| Compound | Symmetry | System | Functional | Remark | Result |
|---|---|---|---|---|---|
| hexagonal NbB2 | - | - | DFT-r2SCAN | - | density of states within about 0.4 eV of the Fermi energy 0.331 states/eV per atom; direction-averaged ωp 8.637 eV; in-plane Drude plasma frequency 8.509 eV; intraband plasma frequency ωp (E ∥ c) 8.887 eV; directionally averaged resistivity–mean free path product 6.035 10⁻¹⁶ Ω m²; ρ0λ within the basal plane 6.124 10⁻¹⁶ Ω m² |
| cesium bismuth fluoride CsBi2F7 | Cmmm | pressurized to 7.5 GPa | AM05 | - | calculated Eg 3.72 eV |
| barium lanthanum tin oxide BaLa2SnO6 | R3 | - | HSE06+BSE | doubtful | binding energy of the lowest Q = 0 exciton 0.487 eV; n at 589 nm including e–h interaction 2.072 |
| NaLuPo2 | R-3m | - | revTPSS | - | calculated Eg 1.02 eV |
| Sc2MnCo2Sn intermetallic | P-3m1 | - | MACE-MPA-0 (machine-learned potential) | - | formation energy per atom -0.28 eV/atom |
| VRh7 intermetallic | Fm-3m | - | DFT-PBEsol | - | density of states within about 0.2 eV of the Fermi energy 0.947 states/eV per atom; arithmetic mean of the Voigt and Reuss shear moduli 177.9 GPa; Young's modulus (Voigt–Reuss–Hill average) 443.5 GPa; elastic modulus C11 467.7 GPa; elastic modulus C12 203.5 GPa; elastic modulus C44 217.2 GPa |
| ordered BeHg0.5Zn1.5Te3 | P3m1 | - | DFT-PBEsol | - | min. optical phonon freq. at Γ (imag. as negative) 18.82 1/cm |
| Si3C | P63mc | - | OFR2 | - | density of states within about 0.2 eV of the Fermi energy 0.146 states/eV per atom |
| Ra2LaSbO6 | R-3 | +1.5% uniaxial strain along [11-20] | DFT-r2SCAN | - | static εr 24.8 |
| NaScTe2 | P63/mmc | - | DFT (LDA) | - | mean atomic volume 27.3 A^3/atom |
| Br2ICl | C2/m | -1.5% biaxial strain in the (001) plane | HSE06+D3 | - | mean atomic volume 36.4 A^3/atom |
| strontium mercury iodide Sr2HgI4 | R-3m | same cell size and shape as Ca2HgI4 | rVV10 | - | min. optical phonon freq. at Γ (imag. as negative) 23.00 1/cm |
| niobium vanadium nitride NbVN | P31m | - | MACE-MPA-0 (machine-learned potential) | - | elastic modulus C44 58.36 GPa; ν_VRH 0.361; polycrystalline longitudinal elastic wave velocity vl 6.812 km s⁻¹; transverse acoustic velocity vT in polycrystalline form 3.175 km s⁻¹; Debye temperature from elastic constants 462.3 K |
| AlIn3NP3 | Cm | - | DFT-r2SCAN | - | average distance between each In atom and its closest neighbour 2.341 Å; average distance between each Al atom and its closest neighbour 1.876 Å |
| HfTiAuCu intermetallic | P4mm | - | PET-OMat-S (machine-learned potential) | - | elastic modulus C44 86.53 GPa; ν_VRH 0.278; polycrystalline longitudinal elastic wave velocity vl 4.346 km s⁻¹; transverse acoustic velocity vT in polycrystalline form 2.409 km s⁻¹; Debye temperature from elastic constants 311.0 K |
| BSCl | P2_1/m | - | vdW-DF3-opt1 | - | formation energy per atom -0.77 eV/atom |